| Compound | System | Functional | Remark | Nuclear quadrupole coupling constant C_Q of ¹⁷O [MHz] |
|---|---|---|---|---|
| amorphous InGaZnO4 of low density (4.75 g/cm³) | O atom (bonded to 2 In, 1 Ga and 1 Zn; 3.06 Å from the defect) at interstitial H (charge -1; as a hydroxyl; nearest metals Ga at 2.4 Å, In at 2.5 Å, In at 2.6 Å, In at 2.8 Å and Ga at 3.0 Å) | LAK on r²SCAN geometries | such values missed their lab check; a learned potential made the glass; it may ionize in a larger cell; metals trap two of the electrons, and in HSE06 such forms are almost never as stable as charge +1 | 1.74 |